beryllium titanium tantalum nitride (Be₃Ti₅Ta₂N₉) (R3m, No. 160)
functional: r2SCAN meta-GGA
formation enthalpy: -1.6 eV per atom

Ba₂Hg intermetallic (I4/mmm, No. 139)
functional: r2SCAN meta-GGA
magnetic moment: 0.0 Bohr magnetons per atom

cesium sodium gold sulfide (CsNaAu₂S₂) (Cmme, No. 67)
functional: r²SCAN+rVV10
formation enthalpy: -0.7 eV per atom

Cu3MoO6 (P1)
functional: r2SCAN meta-GGA
formation enthalpy: -1.2 eV per atom

TmCuP₂Se₆ (P31c, No. 159)
functional: DFT (PBE)
formation enthalpy: -0.5 eV per atom

potassium technetium iodide (K₂TcI₆) (I4/m, No. 87)
functional: r²SCAN+rVV10
formation enthalpy: -0.9 eV per atom

CrO (R-3m)
functional: r²SCAN+U
formation enthalpy: -1.9 eV per atom

AsF₃ (Pna2₁, No. 33)
functional: r²SCAN+D4
formation enthalpy: -2.3 eV per atom

manganese nickel arsenide (MnNiAs) (P6₃mc, No. 186)
functional: r2SCAN meta-GGA
ρ: 7.37 g cm⁻³
signed distance to the hull of all other phases (positive above): 61 meV/atom
E_coh per atom: 3.94 eV per atom
density of states at the Fermi level: 0.35 per eV per atom

cubic fluoroperovskite NaBeF₃
functional: r2SCAN meta-GGA
formation enthalpy: -3.2 eV per atom

perovskite LiEuH₃
functional: r2SCAN meta-GGA
shear modulus of elasticity: 53 GPa
Young modulus: 116 GPa

holmium osmium silicide (HoOs₂Si₂) (I4/mmm, No. 139)
functional: DFT (PBE)
remark: 4f moments left out
magnetic moment: 0.0 Bohr magnetons per atom

LiCo₆SbN₂ (Fm3̄m, No. 225)
functional: r2SCAN meta-GGA
magnetic moment: 0.8 Bohr magnetons per atom

lutetium hafnium tantalum oxide (LuHfTaO₆) (P1̄, No. 2)
functional: HSE06 hybrid DFT
theoretical bandgap energy: 5.7 eV

montroseite VO(OH)
functional: r2SCAN meta-GGA
average volume per atom: 9 Å³/atom

Bi₂CdO₂Se₂ (P4₂/nmc, No. 137)
functional: r²SCAN+rVV10
formation enthalpy: -1.0 eV per atom

potassium nickel telluride (KNi₂Te₃) (P3̄m1, No. 164)
functional: r2SCAN meta-GGA
ρ: 5.27 g cm⁻³
signed distance to the hull of all other phases (positive above): 29 meV/atom
E_coh per atom: 3.27 eV per atom

Na₂Li₅Ca₄Bi₅ intermetallic (I4̄, No. 82)
functional: HSE06 hybrid DFT
theoretical bandgap energy: 1.6 eV

tantalum ruthenium silicide (TaRuSi) (Ima2, No. 46)
functional: r2SCAN meta-GGA
formation enthalpy: -0.7 eV per atom

U₂CuP₃S (P4/nmm, No. 129)
functional: r2SCAN meta-GGA
remark: the crystal is unstable
−ΔE_rxn with H2O(s): 1.22 eV per molecule

Th₂I₅BrCl₂ (P1, No. 1)
functional: r²SCAN+rVV10
ρ: 5.89 g cm⁻³
signed distance to the hull of all other phases (positive above): 36 meV/atom
E_coh per atom: 4.14 eV per atom

CrSeCl (Pmmn, No. 59)
functional: r²SCAN+rVV10
ρ: 4.31 g cm⁻³
signed distance to the hull of all other phases (positive above): 21 meV/atom
E_coh per atom: 3.75 eV per atom

lithium iridium telluride (LiIrTe₂) (P3̄m1, No. 164)
functional: r2SCAN meta-GGA
average volume per atom: 22 Å³/atom

Na2Nb3B10 (P6/mmm)
functional: DFT (PBE)
magnetic moment: 0.0 Bohr magnetons per atom